Simulation summary

| Crystal | Symmetry | Method | PDOS(E_F) of hafnium 5d orbitals per eV per atom of Hf | PDOS(E_F) of titanium 3d orbitals per eV per atom of Ti | PDOS(E_F) of copper 3d orbitals per eV per atom of Cu |
|---|---|---|---|---|---|
| Hf3TiCu2 | P4mm | r2SCAN meta-GGA | 0.38 | 0.53 | 0.060 |